Calculated properties

At the G0W0 from r2SCAN, before the exciton level, ZrHfO4 (No. 4) shows a calculated band gap by G0W0, before the exciton of 6.12 eV.
According to G0W0 from r2SCAN, before the exciton, AlSiCN (No. 156) has a calculated band gap by G0W0, before the exciton of 4.92 eV.
According to G0W0 from r2SCAN, before the exciton, Al4Y2Ba6O15 (No. 13) has a calculated band gap by G0W0, before the exciton of 6.34 eV.
According to G0W0 from r2SCAN, before the exciton, InGeSe3 (No. 162) has a calculated band gap by G0W0, before the exciton of 1.59 eV.
At the G0W0 from r2SCAN, before the exciton level, Al4SnO8 (C2/m) shows a calculated band gap by G0W0, before the exciton of 6.71 eV.
According to G0W0 from r2SCAN, before the exciton, AlTaO4 (C2/m) has a calculated band gap by G0W0, before the exciton of 6.75 eV.
According to G0W0 from r2SCAN, before the exciton, Mg3WN4 (Pmn21) has a calculated band gap by G0W0, before the exciton of 5.26 eV.
According to G0W0 from r2SCAN, before the exciton, C18H14O2N4 (No. 15) has a calculated band gap by G0W0, before the exciton of 5.17 eV.
At the G0W0 from r2SCAN, before the exciton level, MgZn3S4 (P-43m) shows a calculated band gap by G0W0, before the exciton of 3.96 eV.
According to G0W0 from r2SCAN, before the exciton, SrIn2P2 (P63/mmc) has a calculated band gap by G0W0, before the exciton of 1.04 eV.
At the G0W0 from r2SCAN, before the exciton level, K2HfO3 (P63/mcm) shows a calculated band gap by G0W0, before the exciton of 6.50 eV.
At the G0W0 from r2SCAN, before the exciton level, Zn2SeS (No. 115) shows a calculated band gap by G0W0, before the exciton of 3.00 eV.
At the G0W0 from r2SCAN, before the exciton level, Y2P4O13 (C2221) shows a calculated band gap by G0W0, before the exciton of 9.06 eV.
At the G0W0 from r2SCAN, before the exciton level, GaOF (No. 62) shows a calculated band gap by G0W0, before the exciton of 6.28 eV.
At the G0W0 from r2SCAN, before the exciton level, alpha-SrSiO3 (C2/c) shows a calculated band gap by G0W0, before the exciton of 7.83 eV.
At the G0W0 from r2SCAN, before the exciton level, chalcopyrite InLiSe2 shows a calculated band gap by G0W0, before the exciton of 3.10 eV.
According to G0W0 from r2SCAN, before the exciton, Mo3K2O10 (No. 15) has a calculated band gap by G0W0, before the exciton of 5.74 eV.
According to G0W0 from r2SCAN, before the exciton, Ba3Sr2Cl10 (R-3m) has a calculated band gap by G0W0, before the exciton of 8.11 eV.
At the G0W0 from r2SCAN, before the exciton level, AlLa3O6 (No. 36) shows a calculated band gap by G0W0, before the exciton of 6.85 eV.
At the G0W0 from r2SCAN, before the exciton level, CdDyCsSe3 (No. 63) (remark: 4f levels left out) shows a calculated band gap by G0W0, before the exciton of 3.71 eV.
At the G0W0 from r2SCAN, before the exciton level, CdI2-type NiO2 shows a calculated band gap by G0W0, before the exciton of 1.89 eV.
According to G0W0 from r2SCAN, before the exciton, wolframite-type TaScO4 has a calculated band gap by G0W0, before the exciton of 6.35 eV.
According to G0W0 from r2SCAN, before the exciton, BaSiO3 (No. 2) has a calculated band gap by G0W0, before the exciton of 7.15 eV.
At the G0W0 from r2SCAN, before the exciton level, Li4P2O7 (No. 2) shows a calculated band gap by G0W0, before the exciton of 9.61 eV.
According to G0W0 from r2SCAN, before the exciton, CdZn3S4 (P-43m) has a calculated band gap by G0W0, before the exciton of 3.16 eV.
According to G0W0 from r2SCAN, before the exciton, hemimorphite (Zn4Si2O7(OH)2·H2O) has a calculated band gap by G0W0, before the exciton of 6.54 eV.
According to G0W0 from r2SCAN, before the exciton, CdAlSbTe (R3m) has a calculated band gap by G0W0, before the exciton of 1.93 eV.
At the G0W0 from r2SCAN, before the exciton level, orthorhombic beta-AlLiO2 shows a calculated band gap by G0W0, before the exciton of 8.58 eV.
According to G0W0 from r2SCAN, before the exciton, TiMg4N4 (No. 2) has a calculated band gap by G0W0, before the exciton of 3.02 eV.
According to G0W0 from r2SCAN, before the exciton, HfCs2O3 (No. 63) has a calculated band gap by G0W0, before the exciton of 6.16 eV.
At the G0W0 from r2SCAN, before the exciton level, NaSnSbTe3 (P3m1) shows a calculated band gap by G0W0, before the exciton of 0.85 eV.
At the G0W0 from r2SCAN, before the exciton level, C11H15BF2 (P-1) shows a calculated band gap by G0W0, before the exciton of 5.99 eV.